Calculated properties

La6Cu7Sb8 [R3] by r2SCAN → bulk elastic modulus 73 GPa
Ac7ZnGa3ThN12 [P-1], (010) facet by r²SCAN+rVV10 → semi-local DFT ionization potential (IP) 3.63 eV, χ (semilocal DFT) 1.45 eV
Na2LiAgO2 [Ibam] by r2SCAN → ρ_calc 4.06 g cm⁻³, energy relative to competing phases 85 meV per atom, E_coh 3.26 eV per atom
Gd2V2O2Se3 [P3m1], (11-20) facet by r2SCAN → specific surface energy 1.14 J/m^2